| Compound | Symmetry | Case | Functional | Change in relaxed work of separation per H atom (bulk-to-surface segregation energy, negative if embrittling) [eV] | Relative change in relaxed cleavage energy compared with the pristine crystal [%] |
|---|---|---|---|---|---|
| Al | Fm3̄m, no. 225 | cleavage through a sheet of interstitial H in the (111) plane, Γ_H = 7.26 nm⁻² (1 per 2 primitive 2D cells), cell charge q = 0, cleaved between atomic planes spaced by 2.30 Å | PBEsol on rescaled r²SCAN geometries | -0.51 | -29.9 |